First-principles data

[DFT-r2SCAN] SnRh₅Mg₆ (space group Immm): D(E_F) with spin-orbit interaction = 0.25 per eV per atom